First-principles data

[r2SCAN+rVV10] borophosphosilicate glass with three B and two P to 14 Si (modelled as Si28B6P4O75), one Ne atom, at one cell's bottleneck, in a ring of 4 Si, 1 B, 2 P and 7 O atoms, centred 2.02 Å from the nearest atom of the undisturbed glass, closest contact Ne to O 2.41 Å (remark: not checked against measurements; the glass is a bond-switching model; the top is approximate, as no saddle converged): bottleneck energy of the easiest permeation path through the glass, relative to the permeant in vacuum = 0.48 eV, diffusion barrier (highest point on the lowest-barrier path through the glass, relative to the lowest-energy site) = 0.63 eV, zero-point vibrational energy correction to the permeation barrier height = 0.03 eV
[r2SCAN] amorphous InGaZnO4, In atom (with a share of the trapped electrons; neighbours O at 2.17, 2.21, 2.25 and 2.27 Å; nearest metal Ga at 2.74 Å; 1.7 Å from the defect) at an O vacancy (charge 0; the missing O was bonded to 1 In, 1 Ga and 2 Zn; nearest metals In at 1.7 Å, Ga at 1.7 Å, Zn at 2.4 Å, Zn at 2.8 Å and In at 3.6 Å) (remark: not checked against measurements; a learned potential made the glass; with the core hole its sign may differ): initial-state indium 1s core-electron binding energy minus its mean value in the film without defects = 0.37 eV, initial-state chemical shift of the In 1s XPS binding energy from the same atom's defect-free value = 0.23 eV